[transition-state theory on r²SCAN+rVV10] amorphous SiO2 with 4.1 OH per 100 Å² of surface, reaction O-H* + Mo(cht)(CO)3 → O-Mo(CO)3(cht·H)* (Mo(cht)(CO)3 = tricarbonyl(cycloheptatriene)molybdenum) at a full inhibitor layer of (dimethylamino)trimethylsilane (bound by SiMe3(NMe2) + H* → SiC3H9* + C2H7N; 2.8 per nm²), 1.45 nm² supercell, gas pressure 10 Pa (remark: not checked against measurements; an upper limit; from a constrained structure, not a true saddle; one patch of a glass that a learned potential made; the final products' energy is unknown; the slab has a lower form; the true top may be higher; with estimated vibrations): log10(r_net / s⁻¹) per site at 150 °C, competing reactions neglected = -22.3, log10(r_net / s⁻¹) per site at 250 °C, competing reactions neglected = -18.3, log10(r_net / s⁻¹) per site at 350 °C, competing reactions neglected = -15.6